According to r2SCAN+rVV10, the reaction Si-O + H2 → Si-H + H-O of one molecule with one Si-O bond in amorphous phase of Si4O5N2 (for one representative 1.65 Å Si–O bond, attacked Si coordinated by 2 O and 2 N, leaving O by 2 Si, Si–O–Si angle 139°) (remark: a learned potential made the glass) has a calculated zone-center band gap of the bare supercell before adding the molecule of 4.91 eV, a calculated supercell band gap at Γ with the unreacted molecule nearby of 4.98 eV and a calculated HOMO–LUMO gap of the product cell at Γ of 4.75 eV.